When a complex of a tungsten atom occupying a hafnium lattice site and an oxygen vacancy in monoclinic hafnia (P2_1/c, monoclinic) (charge -2, spin 1, on the O site with 3 Hf at a mean 2.08 Å, about C1 symmetry, nucleus: Hf with 7 O at 2.05 to 2.26 Å, 3.73 Å from the atom with the most spin) is calculated with DD-PBE0 on HSE06 geometries (remark: the ground state is unsure), the net spin on the atom (in its Voronoi cell) is 0.010 electrons.